Calculated properties

| compound | symmetry | case | functional | remark | result | observed |
|---|---|---|---|---|---|---|
| galena (PbS) | - | S-site Sn (Sn_S), 1 in 16 | r²SCAN | - | lattice parameter along the a axis 5.993 Å; average of the 6 shortest interatomic distances from the doping site 3.085 Å; atomic volume change ΔΩ/Ω0 0.917 % | - |
| tetragonal Cr1 Ta4 W1 | P4/mmm | - | r2SCAN-L | - | calculated Eg 0.00 eV | - |
| hexagonal CdSe | - | (10-10) surface, 7.5 Å film | PBEsol | - | ionisation energy 5.70 eV | CdSe (wurtzite, P63mc): ionisation energy = 6.62 eV (photothreshold) |
| Ba2Sr2P2O | I4/mmm | - | LMBJ | - | harmonic mean of the directional hole effective masses 0.460 m0 | - |
| Fe8Co | I4/mmm | (100) surface, 8.4 Å film | PBEsol+DMFT | - | maximum PM-phase persistent d-shell moment 2.735 μ_B; maximum instantaneous local moment of a d shell 2.890 μ_B | - |
| SrHfO3 | Pnma | Y substituting for Sr, 1 in 8 | SCAN+rVV10 | doubtful: it includes the strain energy of another functional's geometry | substitutional energy 1.45 eV | - |
| cubic Ag1 F6 Te1 | Fm-3m | neutral F vacancy defect (Vac_F), 32-atom cell, from the pure elements | r²SCAN | - | energy of formation 1.78 eV | - |
| monoclinic ordered GaP0.6As0.4 | C2 | (100) surface, 17.5 Å film | HSE06@PBE | - | calculated direct gap Eg,dir 1.752 eV | GaP0.6As0.4 (alloy, F-43m): smallest direct gap = 2.16 eV (polycrystal, 1e+17 carriers per cm³, 300 K, electroreflectance) |
| monoclinic Ag6 Pt5 | C2/m | - | HSE12 | - | calculated Eg 0.00 eV | - |
| triclinic Ba1 Pt1 S6 | P-1 | - | r²SCAN | - | atomic volume 30.0 A^3/atom | - |
| Mn2Fe2CoPd2Ni | Fmmm | - | HSE06 | - | calculated Eg 0.00 eV | - |
| monoclinic Bi1 Hf1 O6 Sr2 | P21/c | - | PBEsol | - | incompressibility 135 GPa | - |
| trigonal Co2 Cu4 Ni1 Pt1 | P3m1 | (11-20) surface, 6.4 Å film | PBEsol | - | E_surf 2.12 J/m² | - |
| h-TiAl2 | - | Ti-site In (In_Ti), 1 in 12 | PBEsol | - | electronic density of states near the Fermi level (within about 0.4 eV) 0.516 states/eV per atom | - |
| Hg2As3Br | C2/c | (100) surface, 8.0 Å film | PBEsol | - | ionisation energy 5.21 eV | - |
| rhombohedral I6 K1 Sc1 Tl2 | R3 | I-site Te (Te_I) (site 1 of 2), 1 in 18 | HISS | - | calculated maximum bandgap in the neighbourhood of the Fermi energy 1.851 eV; calculated gap between the highest occupied and lowest unoccupied levels 1.375 eV; cell spin magnetic moment 1 μ_B; highest spin magnetic moment among all atomic sites 0.468 μ_B | - |
| delafossite CuInO2 | - | In-site Sb (Sb_In), 1 in 7 | r²SCAN | - | calculated maximum bandgap in the neighbourhood of the Fermi energy 1.432 eV; calculated gap between the highest occupied and lowest unoccupied levels 1.432 eV | - |
| hexagonal perovskite Ba5Ta4O15 | - | Ta-site Re (Re_Ta) (3-fold site), 1 in 4 | r²SCAN | - | lattice parameter along the a axis 5.792 Å; unit-cell edge length c 11.77 Å; average of the 3 shortest interatomic distances from the doping site 1.851 Å; atomic volume change ΔΩ/Ω0 -0.969 % | - |
| Sc3InAl2N6 | Pm | - | TM | - | calculated maximum bandgap in the neighbourhood of the Fermi energy 1.337 eV; calculated gap between the highest occupied and lowest unoccupied levels 1.337 eV | - |
| monoclinic Cu2 Nb1 Pt5 | C2/m | neutral Pt on the Cu site (Pt_Cu), 32-atom cell, from the pure elements | r²SCAN | - | energy of formation 0.52 eV | - |
| cubic Sn1 Ta3 | Pm-3n | Ta-site Sb (Sb_Ta), 1 in 24 | optB86b-vdW | doubtful: it includes the strain energy of another functional's geometry | substitutional energy 0.93 eV | - |
| W2MoSe2Te4 | P-6m2 | neutral W-on-Te antisite (site 2 of 2), 36-atom cell | r2SCAN+rVV10 | doubtful: the moment doesn't fit the electron count, so bands are partly filled on this k-mesh | calculated gap between the highest occupied and lowest unoccupied levels 0.000 eV | - |
| clausthalite (PbSe) | - | - | r²SCAN | - | energy at which optical absorption first reaches 10 per micrometre 1.688 eV; reflectance R at λ = 589 nm 49.77 %; n at 589 nm 5.490; 589 nm extinction coefficient 1.264; n at 193 nm 0.816; 193 nm extinction coefficient 1.408 | refractive index = 4.74 (at 10420 nm) |
| tetragonal Al2 Mg1 Pt5 | I4/mmm | (100) surface, 8.0 Å film | HSE12 | - | work function 4.68 eV | - |
| tetragonal ordered Mg0.5Zn0.5Sc | P4/mmm | - | optPBE-vdW | - | electronic density of states near the Fermi level (within about 0.4 eV) 0.982 states/eV per atom | - |
| tetragonal Pt4 Sn1 | I4/m | (101) surface, 10.2 Å film | HSE06 | - | work function 4.96 eV | - |
| cubic Au1 Ni4 Ti1 | F-43m | neutral Ni on the Ti site (Ni_Ti), 24-atom cell, from the pure elements | PET-OMat-S (machine-learned potential) | - | energy of formation 3.03 eV | - |
| AuNi5Se8 | F-43m | - | PBEsol+DMFT | - | maximum PM-phase persistent d-shell moment 0.152 μ_B; maximum instantaneous local moment of a d shell 1.097 μ_B | - |
| tetragonal Pt1 Ta5 W4 | P4/mmm | - | HSE06 | - | calculated Eg 0.00 eV | - |
| orthorhombic Pb1 S2 Se1 Sn2 | Cmc21 | - | r²SCAN | - | ΔHf -0.51 eV/atom | - |
| orthorhombic C4 Ta3 Zr1 | Pmmm | Zr-site Hf (Hf_Zr), 1 in 4 | WC | doubtful: it includes the strain energy of another functional's geometry | substitutional energy -0.18 eV | - |
| ZrSc7Si | Fmm2 | - | MACE-MPA-0 (machine-learned potential) | - | atomic volume 22.3 A^3/atom | - |